Calculated properties

crystal; space group; system; experiment; functional; remark; result
Y6AlC2Pb; P4/mmm; -3% biaxial strain in the (001) plane, other dimensions held; -; PET-OMat-S (machine-learned potential); -; "energy relative to the unstrained cell 29.37 meV/atom; mean in-plane stress, positive in tension -7.190 GPa"
Sr2ZrRuO6; #87; -; -; MACE-MPA-0 (machine-learned potential); without LO-TO splitting; highest zone-center phonon 720 cm⁻¹
Hf3Ge3N8; #146; -; -; SevenNet-0 (machine-learned potential); -; volume 13.7 Å³ per atom
ordered GaTe0.5Se0.5; #8; -; -; PBE+D3(BJ); -; mean distance from the Ga site to its 4 nearest neighbours 2.546 Å
Ca2ZnF6; Immm; -; -; DFT-PBEsol; -; volume 12.3 Å³ per atom
KLiTe; #129; +1% biaxial strain in the (001) plane; -; HSE03; -; computed band gap 2.99 eV
NaNO2; #44; -; optical gap 3.14 eV (293 K); PBE+D3; -; computed band gap 2.44 eV
B2 MnPd; #221; +1% uniaxial strain along [001]; -; PET-OMat-S (machine-learned potential); -; "energy relative to the unstrained cell 0.013 meV/atom; uniaxial stress, positive in tension -0.042 GPa"